Computed values

r2SCAN gives a S substitutional on N adjacent to a S substitutional on N (SN–SN) in c-BN (ground-state structure at each charge state q) (remark: not checked against measurements) an algebraically smallest eigenvalue of Pij, the elastic dipole tensor, in the 0 charge state (positive if the crystal expands) of 47.2 eV, an intermediate principal elastic dipole component, charge 0 (sign convention: positive = expansive) of 54.7 eV and a largest eigenvalue of the defect force-dipole tensor at charge 0 (positive when the defect expands the lattice) of 57.8 eV. DD-PBE0 on HSE06 geometries gives a vanadium substitutional on Hf in hafnon (HfSiO4) (charge -2, spin 3/2, about C2v symmetry, nucleus: Si with 4 O at 1.60 to 1.64 Å, 3.49 Å from the atom with the most spin, mean of 2 alike) (remark: the isotropic part lacks core polarization) a ²⁹Si isotropic hyperfine coupling constant of -1.50 MHz and a ²⁹Si dipolar hyperfine coupling T (A∥ = a_iso + 2T) of -0.37 MHz. G0W0@ωB97X-D3(BJ)//ωB97X-D3(BJ) gives gaseous Si(vinyl)3 (name: trivinylsilicon) (remark: not checked against measurements) an EB of occupied level 13 (numbered from the HOMO, degenerate levels grouped) of 19.5 eV and an EB of occupied level 14 (numbered from the HOMO, degenerate levels grouped) of 24.2 eV. HSE06 predicts that a Zr substitutional on Al adjacent to a Zr substitutional on Al (ZrAl–ZrAl) in alpha-Al2O3 (ground-state structure at each charge state q) (remark: the spin is unsure; not checked against measurements) has an algebraically smallest eigenvalue of Pij, the elastic dipole tensor, in the 0 charge state (positive if the crystal expands) of 27.4 eV, an intermediate principal elastic dipole component, charge 0 (sign convention: positive = expansive) of 42.3 eV and a largest eigenvalue of the defect force-dipole tensor at charge 0 (positive when the defect expands the lattice) of 42.3 eV. r2SCAN+rVV10 gives the etch reaction PbF2(s) + 2 HCl(g) → PbCl2(g) + 2 HF(g) of bulk PbF2 crystal (space group Fm-3m) an overall ΔE per removed atom of 1.75 eV. r2SCAN gives a Ga atom (bonded to 4 O at 1.81 to 1.90 Å) in Ga2O3 (amorphous) (defect-free quenched configuration #5) (remark: such values missed their lab check; a learned potential made the glass) a NQCC C_Q for Ga-71 of -24.8 MHz and an asymmetry ηQ of the quadrupole coupling tensor of 0.59. r2SCAN+rVV10 gives GaN, layered hexagonal, buckling suppressed by constraint, cation-site dopants Sr (8.33%) and Si (8.33%) (zero pressure, one Ga40Sr4Si4N48 SQS) a unit-cell volume per cation site of 23.02 Å3 and a ratio of lattice constants c/a of 1.371. ωB97X-D3(BJ) gives gaseous FeCpEt(CO)2⁻ (doublet, anion of: dicarbonyl(cyclopentadienyl)(ethyl)iron) a shortest center-to-ligand Fe-C distance of 1.752 angstrom, a longest Fe(center)–C(ligand) distance of 2.347 angstrom, a minimum C-Fe-C angle of 88 °, a θ_max(C–Fe–C) of 96 °, a smallest C–Fe–Cp bond angle of 122 ° and a largest C–Fe–cyclopentadienyl angle of 126 °. r2SCAN gives Ta at the Σ3 (111)[1-10] symmetric tilt grain boundary in bcc W (one solute atom per 0.70 nm²) (remark: not checked against measurements) a ΔE_seg,FS from substitutional bulk W, minimum-energy site on either fracture surface, negative if bound of -0.14 eV. DD-r2SCAN gives a N substitutional on O adjacent to an O-site vacancy (NO–VO) in monoclinic HfO2 (space group P21/c) (O sites: CN = 3 to Hf, d_avg = 2.08 Å, and CN = 3 to Hf, d_avg = 2.08 Å, M = 1 μB (q = +2), 0 μB (q = +1), metastable at q = +1) (remark: one charge is never the lowest (negative U); such values missed their lab check) a lattice relaxation energy in charge state +2, starting from the relaxed structure of charge state +1 of 1.24 eV, a Huang–Rhys S of the final charge state +2 after a vertical transition at the geometry of charge state +1 of 38, an effective mode energy in charge state +2, one-dimensional +2/+1 configuration coordinate of 28 meV, a lattice relaxation energy in charge state +1, starting from the relaxed structure of charge state +2 of 1.26 eV, a Huang–Rhys S of the final charge state +1 after a vertical transition at the geometry of charge state +2 of 36 and an effective mode energy in charge state +1, one-dimensional +2/+1 configuration coordinate of 30 meV. HSE06 on r2SCAN geometries gives a Ga atom (bonded to 4 O; to 5 O without the defect; 1.95 Å from the defect) at an O vacancy (charge +2; the missing O was bonded to 1 In and 2 Ga; nearest metals Ga at 2.0 Å, In at 2.1 Å, In at 2.8 Å, Ga at 3.0 Å and Ga at 3.1 Å) in amorphous InGaZnO4 (cooled at 270 K/ps) (remark: such values missed their lab check; a learned potential made the glass) a NQCC C_Q for Ga-71 of -20.9 MHz. optB88-vdW on rev-vdW-DF2 geometries predicts that an ordered monolayer of the thiol C11H25NS (R-SH → RS* + H*, R = 11-aminoundecyl, H* on a surface anion) on unpassivated (110) face of rutile-structured SnO2 (packing density 2.33 molecules/nm², 1 per supercell) (remark: not checked against measurements; sensitive to the slab's thickness) has an energy change per molecule on reaction of the gas with the uncoated surface (negative if energy is released) of -3.32 eV. rev-vdW-DF2 gives Co(acac)2 adsorbed on Si-terminated CoSi2(111) precovered with 4.0 CH3 per nm² (1.49 nm² cell, acac: acetylacetonate) (remark: the surface itself rearranges) a net adsorbate charge (Bader partitioning of the electron density) of -1.98 e, a work-function difference between the surface with and without the adsorbate of -0.91 eV and a highest harmonic vibrational frequency of the adsorbate of 3082 cm^-1. HSE06 gives a Zr substitutional on Y adjacent to an O-site vacancy (ZrY–VO) in cubic Y2O3 (charge 0, spin 1/2, on the Y site with 6 O at a mean 2.28 Å, about C1 symmetry, nucleus: Y with 5 O at 2.23 to 2.32 Å, 4.3 Å from the atom with the most spin) (remark: the isotropic part lacks core polarization) an yttrium-89 principal hyperfine coupling closest to zero of -30.1 MHz, a ⁸⁹Y hyperfine A-tensor eigenvalue of second-largest magnitude of -33.0 MHz and a largest-magnitude principal value of the ⁸⁹Y hyperfine tensor of -43.0 MHz. RPBE on r2SCAN geometries predicts that solute Mo atoms in Pd2Si (space group P-62m) (Δμi ≤ 0 and vacancy E_f ≥ 0 as the only bounds on the rich limits, no limits from other compounds) (remark: the same calculation in r2SCAN missed its lab check) has an equilibrium activation energy for diffusion by the Pd vacancy mechanism, relative to its most stable site (Pd-rich limit) of 3.00 eV and a Si-rich equilibrium activation enthalpy of diffusion via V_Pd, with its most stable site as the zero of energy of 1.63 eV. r2SCAN ΔSCF on r2SCAN+rVV10 geometries predicts that an S atom (bonded to Ta of the surface) of reacted SF4 (split into S (on Ta) and 4 × F (on Ta)) on bare cubic TaN(100), distorted (coverage 0.65 per nm²) (remark: not checked against measurements; the thin slab distorts; the surface is metastable, as it has a lower form; the slab is probably too thin, so it may be 0.4 eV off; other products may be lower) has an EB(S 2p3/2) + Φ(adsorbate-free surface) − EB(S 2p3/2 of S bonded to 4 F in gas-phase SF4) of -13.33 eV, an initial-state S 2p3/2 binding energy shift (vs. S bound to 4 F in gaseous SF4, work function of the adsorbate-free surface added) of -8.97 eV and a final-state (FS) term of the S 2p3/2 CLS (ref. S bound to 4 F in SF4 gas, adsorbate-free surface WF added) of -4.36 eV. LAK on r2SCAN geometries predicts that an In atom (bonded to 5 O; 3.86 Å from the defect) at an O vacancy (charge +2; the missing O was bonded to 2 In and 1 Ga; nearest metals In at 1.4 Å, In at 2.5 Å, Zn at 2.9 Å, Ga at 3.0 Å and Zn at 3.3 Å) in amorphous In-Ga-Zn oxide (In:Ga:Zn = 5:1:3) (remark: such values missed their lab check, which had only other elements; a learned potential made the glass; includes a lasting rearrangement of the glass) has a ¹¹⁵In quadrupolar coupling constant C_Q of 248 MHz. HSE06 on r2SCAN+rVV10 geometries predicts that a substrate-free Hf0.5Zr0.5O2 film 5 cation layers thick, cut parallel to the (010) plane of the monoclinic P21/c crystal (clean surfaces, Hf and Zr occupying alternate lattice planes) (remark: not checked against measurements; the k-mesh can miss a band edge) has an ionization energy averaged over both surfaces of 8.86 eV and a depth of the conduction band minimum below the vacuum level, averaged over both faces of 4.08 eV. r2SCAN predicts that an O atom (bonded to 4 Zn at 1.93 to 2.05 Å) in amorphous In-Zn oxide (In:Zn = 1:5) (defect-free, quenched sample 6) (remark: such values missed their lab check; a learned potential made the glass) has a ¹⁷O quadrupolar coupling constant C_Q of 2.48 MHz and an asymmetry ηQ of the quadrupole coupling tensor of 0.16. TASK on r2SCAN geometries predicts that cubic BN (F-43m) with Sn on 1.56% of the B sites (1.3×10²¹ cm⁻³) (periodic array of neutral dopants, at the undoped r2SCAN lattice, no spin-orbit coupling) (remark: not checked against measurements) has a folding-corrected band slope dE/dk at the Fermi surface relative to the undoped band's of 0.95, a retained spectral weight (unfolded band, Fermi surface) of 95 %, a Sn character of the band at the Fermi surface of 7.7 % and a projected weight of the undoped band on the atom to be replaced, at the Fermi surface of 0.9 %. r2SCAN ΔSCF on r2SCAN+rVV10 geometries gives a surface C atom (bonded to 3 Si, and to Si of the adsorbate; 0.1 Å above the adsorbate-free surface's top heavy atom) beside reacted SiMe3(NMe2) (split into C4H12NSi (on C and Si) and CH3 (on Si)) on clean 4H-SiC(11-20) surface (adsorbed at an areal density of 0.93/nm²) (remark: its lab check passed, but had no case like this; other products may be lower) a C 1s core ionization energy (relative to the vacuum level of the surface with no adsorbate, calibrated using one experimental peak) of 288.59 eV, a binding energy offset of the carbon 1s photoemission peak from the substrate's own peak of 0.78 eV, a C 1s initial-state shift vs. the substrate line of 0.71 eV and a C 1s core-level shift from the substrate line (final-state part only) of 0.07 eV. r2SCAN gives a Zn atom (with a share of the trapped electrons; neighbours O at 1.93, 2.10 and 2.25 Å; nearest metal Ga at 2.35 Å; 5.42 Å from the defect) at interstitial H (charge -1; as a hydroxyl; nearest metals Zn at 2.5 Å, Ga at 2.6 Å, Ga at 2.6 Å, Zn at 2.7 Å and Zn at 2.9 Å) in amorphous Ga-Zn oxide (Ga:Zn = 1:1) (remark: not checked against measurements; a learned potential made the glass; metals trap two of the electrons; without the cell's charged background, about 0.2 eV higher per unit of positive charge; with the core hole its sign may differ) an initial-state ΔBE(Zn 1s) vs. the Zn mean in the defect-free film of 0.56 eV and a Zn 1s BE shift (initial state only, same atom, defective minus pristine) of 0.46 eV. HSE06 gives a Nb substitutional on Zr adjacent to a Sc substitutional on Zr (NbZr–ScZr) in monoclinic ZrO2 (charge +1, spin 1/2, about C1 symmetry, nucleus: O with 3 Zr at 2.04 to 2.18 Å, 2.87 Å from the atom with the most spin) (remark: a lower, rearranged state exists) a p contribution to the site's PAW-sphere spin magnetisation of 0.029 electrons. TASK on r2SCAN geometries gives ZnSe:In (F-43m, [In] = 1.4×10²¹ cm⁻³, 6.25% of the Zn sublattice) (non-SOC calculation, ordered array of neutral impurities, host at its undoped r2SCAN lattice constants) (remark: not checked against measurements; its carriers are neither clearly free nor bound) a computed band centre of the majority-spin In s impurity band in the band gap above the VBM of 2.46 eV, a computed bottom of the majority-spin In s level in the gap above the valence band edge of 2.23 eV, a computed upper edge of the majority-spin In s in-gap level relative to the VBM of 2.52 eV, an occupancy of the majority-spin in-gap In s level of 100 % and an In-projected weight of the majority-spin In s level within the bandgap of 33 %. G0W0@ωB97X-D3(BJ)//ωB97X-D3(BJ) gives gaseous B(CH2Ph)Cl2 (name: (benzyl)dichloroborane) an EB of occupied level 13 (numbered from the HOMO, degenerate levels grouped) of 16.9 eV, an EB of occupied level 14 (numbered from the HOMO, degenerate levels grouped) of 17.3 eV, an EB of occupied level 15 (numbered from the HOMO, degenerate levels grouped) of 19.3 eV and an EB of occupied level 16 (numbered from the HOMO, degenerate levels grouped) of 19.8 eV. PBEsol on rescaled r2SCAN geometries gives the interstitial-interstitial B–H complex in Mo (space group Im-3m) (separated by 3.10 Å, 1 host atom adjacent to both, 6 Mo around B, 4 Mo around H, 108-site supercell) (remark: not checked against measurements) a binding energy of the complex (positive if association is favoured) of -0.020 eV. transition-state theory on r2SCAN+rVV10 gives the reaction NH3(g) + CH3* → NH2* + CH4(g) (exchange with a surface group; the molecule's H atom bonds to the surface group's C atom, and the rest of the molecule stays on the surface) at a surface In atom next to N on otherwise bare GaN(10-10) (adjacent N-H group, surface supercell of 1.32 nm²) (remark: not checked against measurements) a log10 of the reaction rate per free site in s⁻¹ from the gas at 1 Torr and 700 °C of 1.8, a log10 of the reaction rate per free site in s⁻¹ from the gas at 1 Torr and 900 °C of 1.8, a log10 of the reaction rate per free site in s⁻¹ from the gas at 1 Torr and 1100 °C of 1.8, a log10(k/s⁻¹) from the adsorbed state at 700 °C of 5.5, a log10(k/s⁻¹) from the adsorbed state at 900 °C of 6.8 and a log10(k/s⁻¹) from the adsorbed state at 1100 °C of 7.7. r2SCAN predicts that an O vacancy with added 2 H near the interface of Al2O3 on Al0.25Ga0.75N(0001) (0.8 Å into the amorphous Al2O3 from interface 1, the Ga face, (0001), of Al0.25Ga0.75N against Al2O3) (remark: one site in one model; not checked against measurements) has an Eb relative to 2 free H atoms (positive if bound), at fixed charge q = 0 of 4.68 eV and a binding energy relative to 2 free H atoms (positive if bound), Fermi level at the CBM of Al0.25Ga0.75N of 4.68 eV. HSE06 predicts that a Cr substitutional on Ga (CrGa) in 3C-GaP (charge -2, spin 5/2, about Td symmetry, nucleus: Ga with 4 P at 2.36 to 2.37 Å, 5.44 Å from the atom with the most spin, mean of 6 alike) has a Voronoi spin population of the atom of 0.001 electrons. optB88-vdW//rev-vdW-DF2 gives the reaction SiH3CH3* → CH3* + SiH3* on Ni-terminated δ-Ni2Si(100) (axes b < a < c) precovered with 2.9 PF3 per nm² (1.05 nm² surface supercell) (remark: the same calculation in rev-vdW-DF2 missed its lab check on clean surfaces' barriers; the layer rearranges into a higher form than its reference, and a lower one may exist; the barrier may be too high, as the path starts above the reactants' lowest state) a reverse activation barrier from the separately adsorbed products of 1.17 eV. r2SCAN+rVV10 predicts that the Ru(0001)/w-AlN(0001)/Ru(0001) junction in short circuit (8 cation planes thick, hcp Ru strained to fit the film, abrupt single-domain model, with 1/3 N added for each outermost cation at its top interface, polarized toward the top interface, planes counted from the interface that the polarization points away from) (remark: not checked against measurements) has a local density of states at the Fermi energy in cation plane 7 of 0.0019 per eV per cation and a local density of states at the Fermi energy in cation plane 8 of 0.014 per eV per cation. r2SCAN+rVV10//rev-vdW-DF2 gives the reaction Ru(chd)(CO)* → Ru(chd)* + CO* on Ru/Si-terminated CsCl-type RuSi(110) precovered with 14.4 Si per nm² (0.97 nm² cell, chd: 1,3-cyclohexadiene) (remark: the same calculation in rev-vdW-DF2 missed its lab check on clean surfaces' barriers; the surface itself rearranges; an adsorbed state may be short-lived; the saddle has no imaginary mode on a rigid slab) a reverse activation barrier from the separately adsorbed products of 0.86 eV.